DFT results

Within r2SCAN, the (0 0 1) facet of PbO (P4/nmm) is found to have a surface energy of 0.1 J/m2.
Within PBEsol+DMFT at 600 K with a fixed double counting, Fe5Ge (P-3m1) is found to have a magnetic ions' share of the states at the poorer edge of the gap by DMFT, taken as 0 if there is no gap or a wide band sets it of 0.00 % and a mean lasting moment of the Fe atoms by DMFT of 1.65 μB.